Task: estimate the HSE result for a manganese substitutional on titanium in anatase TiO2 in I4_1/amd (charge -2, spin 5/2, about D2d symmetry, nucleus: O with 2 Ti at 1.86 to 1.87 Å and 1 Mn at 2.19 Å, 2.19 Å from the atom with the most spin, mean of 2 alike).
Answer: isotropic part of the ¹⁷O hyperfine tensor -7.62 MHz, anisotropic ¹⁷O hyperfine coupling constant b (A∥ = a + 2b) -1.19 MHz, spin-up minus spin-down electron count in the atom's Voronoi cell 0.051 electrons, local s-channel spin population (PAW-sphere projection) 0.004 electrons and PAW-sphere p spin population of the atom 0.025 electrons

Q: What does optB88-vdW on rev-vdW-DF2 geometries give for an ordered monolayer of the alcohol C10H5F17O (R-OH → RO* + H*, R = 1H,1H,2H,2H-perfluorodecyl, H* on a surface anion) on bare tetragonal SrTiO3(001), TiO2-ended (areal density 3.3 nm⁻², 1-molecule supercell) (remark: this kind of calculation missed its lab check; such changes were mostly too negative)?
A: The ΔWF upon coating (vacuum-level offset, band bending not included) is 0.48 eV.